TM gives neutral Cu(Al) (next to 12 Al) in CuAl₇ [P1] (Al-rich case, periodic cell with 32 atoms) (remark: doubtful: it includes the strain energy of another functional's geometry) a formation energy of 0.0 eV.
r2SCAN meta-GGA predicts that the (110) surface of Sc5PtAu4 [P4/mmm] (4.7 Å film) has a mean distance to the nearest neighbour of 2.721 Å, a distance between the film's outermost nuclei of 2.456 Å and a shortest distance between two atoms of 2.631 Å.
HSE06 hybrid DFT predicts that the (100) surface of ScAgSe₂ [P2₁2₁2₁] (film thickness 6.0 Å) has a calculated smallest direct gap of 2.095 eV.
GGA-PBEsol gives Ca substituting for Y in RbYO2 [R-3m] (1 in 7) a net spin moment of the cell of 0.979 μB and a largest spin moment on one atom of 0.080 μB.
HSE06 hybrid DFT gives a neutral Al vacancy (site 6 of 6) in Al3N2As [P3m1] (36-atom cell, from the pure elements) (remark: doubtful: it includes the strain energy of another functional's geometry) a formation energy of 2.3 eV.
HSE06 hybrid DFT predicts that Sc₂PAs [P4/mmm] has a density of states within about 0.4 eV of the Fermi level of 0.075 states/eV per atom.
PET-OMat-S (machine-learned potential) predicts that the (100) surface of MnZn₂N₃ [Cmc2₁] (film thickness 14.1 Å) (remark: not the ground state) has a surface energy of 1.0 J/m².
r2SCAN+D3(BJ) gives O(N) in ThNAt [P4/nmm] (on 1 of 8 sublattice sites) a calculated widest gap near the Fermi level of 2.885 eV and a calculated gap between filled and empty levels of 0.000 eV.